Simulation summary

1. Cu₆Ge [R-3m]: MACE-MPA-0 (machine-learned potential) elastic modulus C11 200.8 GPa, elastic modulus C12 104.0 GPa, elastic modulus C13 73.87 GPa, elastic modulus C33 230.9 GPa, elastic modulus C44 20.63 GPa
2. Sc₅Bi₄Se [I4/mmm]: PBEsol V/N 25.0 Å³ per atom
3. La₄TiPS₂ [P2/m]: HSE06 theoretical Eg 0.00 eV
4. Cd5BeS3Te3 [Cm]: MACE-MPA-0 (machine-learned potential) bulk modulus 42 GPa
5. ScAlSi₂ [P-3m1]: r2SCAN (remark: without LO-TO splitting) top zone-centre optical mode 432 cm-1
6. RuO₄ [C2/c], (100)-plane biaxial strain: -1%: HSE06+D3(BJ) theoretical Eg 3.46 eV
7. infinite-layer CaCuO₂: WC theoretical Eg 0.00 eV [observed: band gap 1.5 eV]
8. Cs2NaVI6 [P-3m1], +3% shear strain between [1-100] and [0001]: r2SCAN maximum site-projected spin moment 2.048 Bohr magnetons, E_strained − E_unstrained 0.125 meV per atom, shear stress 0.037 GPa
9. ordered Cu₃Sn₀.₅Ge₀.₅ [P4/mmm]: PET-OMat-S (machine-learned potential) Hill-averaged shear modulus GH 30.30 GPa, VRH Young's modulus 83.43 GPa, elastic modulus C11 142.3 GPa, elastic modulus C12 97.15 GPa, elastic modulus C13 99.57 GPa, elastic modulus C33 138.9 GPa
10. Ta₃WS₆ [R3]: WC density of electronic states g(E) within roughly 0.2 eV on either side of the Fermi level 0.523 states/eV per atom
11. SrSnTi₂O₆ [R3], at p = 4 GPa: WC directionally averaged hole effective mass (harmonic mean) 1.132 m0
12. SnO [Pmn21], -0.5% biaxial strain in the (100) plane: RS-DDH theoretical direct band gap 2.822 eV [observed: unstrained SnO (P4/nmm): smallest direct gap 2.27 eV]